In adatom on freestanding pristine h-BN monolayer, biaxially stretched by 2% was studied in RPBE on r2SCAN+rVV10 geometries (remark: not checked against measurements), where its Eb for penetration through the sheet, from the landing site equals 8.91 eV. The etch step (*O)SiF3 + HCl(g) → *OH + SiClF3(g) (HCl breaking the last Si-O back bond; once the site has reacted with 2 HF) on amorphous SiO2 with a free OH density of 1.4 nm⁻² (initial d(Si-F) = 1.56, 1.57, 1.58 Å and d(Si-O) = 1.59 Å at the reacting Si, 1.59 Å bond broken, cell area 1.45 nm²) was studied in RPBE//r2SCAN+rVV10 (remark: not checked against measurements; one patch of a glass that a learned potential made; one site of one small amorphous model; the surface is metastable, as it has a lower form), where its binding energy of the reactant to the surface (negative if bound) equals 0.11 eV, its ΔE (separated reactants → separated products) equals 0.13 eV, its reaction energy before product desorption (relative to isolated reactants) equals 0.42 eV and its desorption energy of the gas-phase product equals -0.29 eV. Within ωB97X-D3(BJ), the gas-phase reaction Ru(C2H5)Cp(CO)2 + Si(NH2)4 → Ru(C2H5)(NH2)(CO)2 + Si(NH2)3(cyclo[CHCHCHCHCH]) (second reactant: a molecular model of an amino group; surface modeled: silicon nitride) (remark: another of the model's groups binds in the highest saddle, which may lie too low) is found to have an entropy of the singlet transition state for step 2 of 2 relative to the separated reactants at 298 K and 1 bar of -204.8 J/(mol K) and a ZPE(TS) − ΣZPE(separated reactants) for step 2 of 2 on the singlet path of 7.1 kJ mol⁻¹. Within hybrid DFT (HSE06), Si on Ga's site with added H near the interface of Al2O3 on cation-terminated In0.5Ga0.5As(001) (3.7 Å deep in In0.5Ga0.5As, from interface 1 at its cation-terminated top (001) face bordering Al2O3) (remark: one site in one model) is found to have a net spin polarization N↑ − N↓ in charge state +1 of 1 μ_B and a largest Hirshfeld atomic magnetic moment, on As, in charge state +1 of 0.50 μ_B.